{"formula": "anatase HfO2", "sg": "I41/amd", "case": "neutral O vacancy, 30-atom cell, Hf-rich", "xc": "r2SCAN", "E_f [eV]": 1.31}